First-principles data

HfS2 (P-3m1) with P on 1.04% of the S sites (3.1×10²⁰ cm⁻³), bulk layered crystal, periodic array of neutral dopants, at the undoped r2SCAN+rVV10 lattice, no spin-orbit coupling; r²SCAN on r²SCAN+rVV10 geometries (remark: not checked against measurements); phosphorus character of the conduction band edge: 0.1 %; CBM exchange splitting ΔEex (minority − majority): 0.005 eV